First-principles data

compound & symmetry & case & theory & remark & net spin magnetisation per cell [μB] & max. atomic spin moment ms [μB] \\
\hline
Mg3Cd2HgS6 & P3m1 & Ga substituting for Hg, 1 in 4 & r2SCAN+D4 & doubtful: the moment doesn't fit the electron count, so bands are partly filled on this k-mesh & 0.556 & 0.039 \\